Simulation summary

At the r2SCAN level, La3Rh2Cu4 (C2/m) shows an imaginary dielectric function ε2 (interband only) at 0.5 eV of 65, an imaginary dielectric function ε2 (interband only) at 0.75 eV of 38, an imaginary dielectric function ε2 (interband only) at 1 eV of 29, an imaginary dielectric function ε2 (interband only) at 1.25 eV of 21, an imaginary dielectric function ε2 (interband only) at 1.5 eV of 21 and an imaginary dielectric function ε2 (interband only) at 2 eV of 24.

At the r2SCAN+rVV10 level, Ba2GaN (barium gallium nitride) (No. 62) shows an imaginary dielectric function ε2 (interband only) at 0.5 eV of 42, an imaginary dielectric function ε2 (interband only) at 0.75 eV of 24, an imaginary dielectric function ε2 (interband only) at 1 eV of 15, an imaginary dielectric function ε2 (interband only) at 1.25 eV of 5.6, an imaginary dielectric function ε2 (interband only) at 1.5 eV of 3.2 and an imaginary dielectric function ε2 (interband only) at 2 eV of 6.4.

At the r2SCAN level, Ni9GaSi2 (nickel gallium silicide) (No. 123) shows an imaginary dielectric function ε2 (interband only) at 0.5 eV of 25, an imaginary dielectric function ε2 (interband only) at 0.75 eV of 57, an imaginary dielectric function ε2 (interband only) at 1 eV of 81, an imaginary dielectric function ε2 (interband only) at 1.25 eV of 73, an imaginary dielectric function ε2 (interband only) at 1.5 eV of 52 and an imaginary dielectric function ε2 (interband only) at 2 eV of 27.

At the r2SCAN level, Ti8MoSi2 (titanium molybdenum silicide) (No. 12) shows an imaginary dielectric function ε2 (interband only) at 3 eV of 19 and an imaginary dielectric function ε2 (interband only) at 5 eV of 9.1.

According to r2SCAN, RhCu3Al4 intermetallic (No. 123) has an imaginary dielectric function ε2 (interband only) at 0.5 eV of 44, an imaginary dielectric function ε2 (interband only) at 0.75 eV of 38, an imaginary dielectric function ε2 (interband only) at 1 eV of 50, an imaginary dielectric function ε2 (interband only) at 1.25 eV of 44, an imaginary dielectric function ε2 (interband only) at 1.5 eV of 40 and an imaginary dielectric function ε2 (interband only) at 2 eV of 24.

According to r2SCAN, BaNiPdAs2 (barium nickel palladium arsenide) (No. 119) has an imaginary dielectric function ε2 (interband only) at 3 eV of 6.6 and an imaginary dielectric function ε2 (interband only) at 5 eV of 7.2.

According to r2SCAN, YScIrPd intermetallic (No. 216) has an imaginary dielectric function ε2 (interband only) at 0.5 eV of 13, an imaginary dielectric function ε2 (interband only) at 0.75 eV of 31, an imaginary dielectric function ε2 (interband only) at 1 eV of 27, an imaginary dielectric function ε2 (interband only) at 1.25 eV of 22, an imaginary dielectric function ε2 (interband only) at 1.5 eV of 25 and an imaginary dielectric function ε2 (interband only) at 2 eV of 13.

According to r2SCAN+rVV10, SrLa5Se6 (strontium lanthanum selenide) (No. 12) has an imaginary dielectric function ε2 (interband only) at 0.5 eV of 23, an imaginary dielectric function ε2 (interband only) at 0.75 eV of 5.9, an imaginary dielectric function ε2 (interband only) at 1 eV of 2.8, an imaginary dielectric function ε2 (interband only) at 1.25 eV of 1.8, an imaginary dielectric function ε2 (interband only) at 1.5 eV of 1.9 and an imaginary dielectric function ε2 (interband only) at 2 eV of 2.9.